B2GP-PLYP-D3(BJ)//ωB97X-D3(BJ) run on gas-phase dissociative electron attachment e⁻ + Sn(OMe)3 → Sn(OMe)2⁻ + OCH3 (remark: not checked against measurements) finished: thermochemical threshold at 0 K = 0.53 eV
r²SCAN-D4//ωB97X-D3(BJ) run on the gas-phase dissociative electron attachment e⁻ + WCl5(OiPr) → WCl5 + OiPr⁻ (remark: not checked against measurements) finished: thermochemical threshold at 0 K = 1.41 eV